Simulation summary

1. ordered Cu2ZnSnSe0.5S3.5 (Cm), middle pair: MACE-MPA-0 (machine-learned potential) pairwise interaction energy ΔE_int (positive = repulsive) 0.043 eV
2. AgIrMoW, (001)-oriented film, ~10 Å thick, indexed on the ordered crystal's axes, outermost Mo replaced by Ta: HISS+SOC average DOS within approximately ±0.2 eV of the Fermi level 0.387 states/eV per atom
3. Sn3AgPd5 (P63/mcm), neutral tin vacancy (VSn), 36-atom cell, μi = μi(pure element): TM (remark: doubtful: it includes the strain energy of another functional's geometry) formation energy 2.37 eV
4. VGeSb, (100)-oriented film, thickness t ≈ 7 Å (ordered-cell indices): DFT (PBEsol) net magnetic moment μ 0.31 μB per atom
5. AlAg2(100) surface (P4/nmm), d_slab = 5.7 Å: PET-OMat-S (machine-learned potential) surface energy per unit area 0.74 J m-2
6. TiSiO4 (P-421m), (001) surface, 17.1 Å film: revTPSS ionisation energy 4.97 eV
7. TiGeO4(001) surface (P21/c), d_slab = 9.8 Å: DFT (PBEsol) ionisation energy 6.86 eV
8. NiCo2TiSi5 (P3m1), manganese incorporated on the titanium sublattice (MnTi), site fraction 1/4: MS-PBEl average DOS within approximately ±0.4 eV of the Fermi level 0.359 states/eV per atom, spin polarisation of the electronic states near the Fermi level 0.49 %, total spin moment ms of the cell 1.683 μ_B, maximum local spin moment 2.471 μ_B
9. Heusler Ni2LiGe, manganese incorporated on the nickel sublattice (MnNi), site fraction 1/16: r2SCAN+rVV10 average DOS within approximately ±0.4 eV of the Fermi level 0.515 states/eV per atom, spin polarisation of the electronic states near the Fermi level -8.47 %, total spin moment ms of the cell 5.965 μ_B, maximum local spin moment 3.676 μ_B
10. Bi2In3Ca(001) surface (C2/c), d_slab = 13.4 Å: DFT (PBEsol) nearest-neighbor distance averaged over all atoms 3.097 Å, separation of the film's two opposite outermost atomic planes 11.66 Å, minimum interatomic distance 2.939 Å
11. AlZnCa, (100)-oriented film, ~9 Å thick, indexed on the ordered crystal's axes, outermost Al replaced by Mg: HSE06 hybrid DFT calculated Eg 0.00 eV
12. PdCaBN(100) surface (P4/nmm), d_slab = 9.3 Å: SCAN+rVV10 (remark: doubtful: it includes the strain energy of another functional's geometry) surface energy per unit area 1.54 J m-2
13. Ga4Mn3 (R-3m): PET-OMat-S (machine-learned potential) atomic volume 14.8 A^3/atom
14. Ba2TaS2Se2 (I4/mmm), (100) surface, 9.5 Å film: r2SCAN meta-GGA nearest-neighbor distance averaged over all atoms 2.678 Å, separation of the film's two opposite outermost atomic planes 7.773 Å, minimum interatomic distance 2.281 Å
15. In2Cu3Pd4(010) surface (C2/m), d_slab = 6.0 Å: optB88-vdW (remark: doubtful) average DOS within approximately ±0.2 eV of the Fermi level 0.481 states/eV per atom
16. ordered K0.5Na0.5LiS (P4mm), strontium incorporated on the potassium sublattice (SrK), site fraction 1/4: r2SCAN meta-GGA a 4.143 Å, c-axis lattice parameter 7.164 Å, relative change in mean atomic volume 3.405 %
17. PdMnTe (R3m): DFT (PBEsol) average DOS within approximately ±0.4 eV of the Fermi level 0.307 states/eV per atom, maximum local spin moment 4.179 μ_B
18. Ga6As5Sb (Pmm2), silicon incorporated on the arsenic sublattice (SiAs) (site 2 of 3), site fraction 1/20: HSE06 hybrid DFT (remark: doubtful: it includes the strain energy of another functional's geometry) substitution energy 1.72 eV
19. Sn4ZrS7Se3 (P3m1), neutral sulfur self-interstitial (S_i), 45-atom cell, μi = μi(pure element): r2SCAN+D3(BJ) formation energy 1.02 eV
20. ordered Ga1.5Al0.5NAs(010) surface (Cm), d_slab = 3.5 Å: r2SCAN+SOC CBM depth below vacuum 3.05 eV
21. Sc2SbSe(11-20) surface (P-6m2), d_slab = 7.9 Å: mBEEF average DOS within approximately ±0.2 eV of the Fermi level 0.636 states/eV per atom
22. InPd3 (Pm-3m), vanadium incorporated on the indium sublattice, site fraction 1/8: HISS average DOS within approximately ±0.4 eV of the Fermi level 0.380 states/eV per atom
23. Ba2CdAsBi (Cmc21), (110) surface, 4.6 Å film: DFT (PBEsol) calculated Eg (direct) 0.821 eV
24. YPdAuIn (F-43m), neutral Au-on-Pd antisite, 32-atom cell: DFT (PBEsol) average DOS within approximately ±0.4 eV of the Fermi level 0.481 states/eV per atom
25. InB4N4P (R3m), neutral boron vacancy (VB) (site 1 of 4), supercell size: 40 atoms: TASK average DOS within approximately ±0.4 eV of the Fermi level 0.135 states/eV per atom
26. CuBaTeO6(11-20) surface (P312), d_slab = 7.7 Å: r2SCAN meta-GGA workfunction 6.85 eV
27. Ga2SeS (P2/m), sheet, 1 layer: rVV10 average electron effective mass 0.18 mₑ
28. GaIrFeTi(110) surface (F-43m), d_slab = 10.5 Å: vdW-DF2 average DOS within approximately ±0.2 eV of the Fermi level 0.603 states/eV per atom, spin polarisation of the electronic states near the Fermi level -27.79 %, maximum local spin moment 1.681 μ_B
29. PbFCl-type YOCl(100) surface, d_slab = 7.7 Å: r2SCAN meta-GGA ionisation energy 7.04 eV
30. Mo5NbTa2 (I4/mmm), titanium incorporated on the niobium sublattice (TiNb), site fraction 1/4: r2SCAN meta-GGA average DOS within approximately ±0.4 eV of the Fermi level 0.599 states/eV per atom
31. ReSrBa2O6 (C2/m), neutral barium vacancy (VBa), 30-atom cell, μi = μi(pure element): SevenNet-0 (machine-learned potential) formation energy 2.94 eV
32. Nb5W4Mo (P4/mmm): DFT (PBEsol) (remark: without LO-TO splitting) ω_max(Γ) 261 cm-1